Within DFT-r2SCAN, Hf2SiAsTe2 in P-4m2 is found to have a phonon-limited resistivity at 300 K along the best direction in r2SCAN of 11.19 μΩ cm. MgPt$_{5}$P in P4/mmm, No. 123 was studied in DFT-r2SCAN, where its phonon-limited resistivity at 300 K along the best direction in r2SCAN equals 14.67 μΩ cm. Within DFT-r2SCAN, D022 TaPd3 in I4/mmm is found to have a phonon-limited resistivity at 300 K along the best direction in r2SCAN of 8.94 μΩ cm, a ratio of the highest to the lowest resistivity by direction in r2SCAN of 1.38, a phonon-limited resistivity at 77 K by Ziman's formula in r2SCAN of 1.64 μΩ cm, a rise of the phonon-limited resistivity with temperature at 300 K in r2SCAN of 0.36 % per K, a Drude lifetime of the electrons at 300 K of 23.9 fs and a plasma energy in r2SCAN of 4.56 eV. Zr2TlC in P63/mmc was studied in DFT-r2SCAN, where its phonon-limited resistivity at 300 K along the best direction in r2SCAN equals 10.90 μΩ cm. Li$_{2}$LaSn in Fm$\bar{3}$m, No. 225 was studied in DFT-r2SCAN, where its phonon-limited resistivity at 300 K along the best direction in r2SCAN equals 31.63 μΩ cm, its ratio of the highest to the lowest resistivity by direction in r2SCAN equals 1, its phonon-limited resistivity at 77 K by Ziman's formula in r2SCAN equals 6.02 μΩ cm, its rise of the phonon-limited resistivity with temperature at 300 K in r2SCAN equals 0.36 % per K, its Drude lifetime of the electrons at 300 K in r2SCAN equals 9.3 fs and its plasma energy in r2SCAN equals 4.08 eV. LuCdIn$_{2}$ in P4/mmm, No. 123 was studied in DFT-r2SCAN, where its phonon-limited resistivity at 300 K along the best direction in r2SCAN equals 9.28 μΩ cm, its ratio of the highest to the lowest resistivity by direction in r2SCAN equals 1.07, its phonon-limited resistivity at 77 K by Ziman's formula in r2SCAN equals 2.00 μΩ cm, its rise of the phonon-limited resistivity with temperature at 300 K in r2SCAN equals 0.345 % per K, its Drude lifetime of the electrons at 300 K in r2SCAN equals 15.5 fs and its plasma energy in r2SCAN equals 5.69 eV. NaCl-type thorium mononitride was studied in DFT-r2SCAN, where its phonon-limited resistivity at 300 K along the best direction in r2SCAN equals 21.23 μΩ cm, its ratio of the highest to the lowest resistivity by direction in r2SCAN equals 1, its phonon-limited resistivity at 77 K by Ziman's formula in r2SCAN equals 2.64 μΩ cm, its rise of the phonon-limited resistivity with temperature at 300 K in r2SCAN equals 0.39 % per K, its Drude lifetime of the electrons at 300 K in r2SCAN equals 5.2 fs and its plasma energy in r2SCAN equals 6.67 eV. NiCu$_{6}$H$_{2}$ in R$\bar{3}$m, No. 166 was studied in DFT-r2SCAN, where its phonon-limited resistivity at 300 K along the best direction in r2SCAN equals 3.09 μΩ cm, its ratio of the highest to the lowest resistivity by direction in r2SCAN equals 1.39, its phonon-limited resistivity at 77 K by Ziman's formula in r2SCAN equals 0.45 μΩ cm, its rise of the phonon-limited resistivity with temperature at 300 K equals 0.452 % per K, its Drude lifetime of the electrons at 300 K in r2SCAN equals 23.1 fs and its plasma energy in r2SCAN equals 7.87 eV. MgAg$_{2}$In in Fm$\bar{3}$m, No. 225 was studied in DFT-r2SCAN, where its phonon-limited resistivity at 300 K along the best direction in r2SCAN equals 6.08 μΩ cm. SrCaRhH$_{6}$ in F$\bar{4}$3m, No. 216 was studied in DFT-r2SCAN, where its phonon-limited resistivity at 300 K along the best direction in r2SCAN equals 17.41 μΩ cm, its ratio of the highest to the lowest resistivity by direction in r2SCAN equals 1, its phonon-limited resistivity at 77 K by Ziman's formula in r2SCAN equals 1.83 μΩ cm, its rise of the phonon-limited resistivity with temperature at 300 K in r2SCAN equals 0.523 % per K, its Drude lifetime of the electrons at 300 K in r2SCAN equals 33.9 fs and its plasma energy in r2SCAN equals 2.88 eV. LaRhGa$_{3}$ in Cmcm, No. 63 was studied in DFT-r2SCAN, where its phonon-limited resistivity at 300 K along the best direction in r2SCAN equals 27.14 μΩ cm, its ratio of the highest to the lowest resistivity by direction in r2SCAN equals 1.71, its phonon-limited resistivity at 77 K by Ziman's formula in r2SCAN equals 6.03 μΩ cm, its rise of the phonon-limited resistivity with temperature at 300 K in r2SCAN equals 0.353 % per K, its Drude lifetime of the electrons at 300 K in r2SCAN equals 12.2 fs and its plasma energy in r2SCAN equals 3.48 eV. ZrSnTe in P4/nmm, No. 129 was studied in DFT-r2SCAN, where its phonon-limited resistivity at 300 K along the best direction in r2SCAN equals 26.59 μΩ cm.